{"compound": "Co4CuIn3", "space_group": "P3m1", "method": "MACE-MPA-0 (machine-learned potential)", "volume [Å³/atom]": 16}
{"compound": "ZrSiSe4", "space_group": "I41/a", "method": "DFT-PBEsol", "volume [Å³/atom]": 22}